DFT results

KLaPt2Sb2 [Pmm2], -1% biaxial strain parallel to (001) / PET-OMat-S (machine-learned potential) / V/N: 26.8 A^3/atom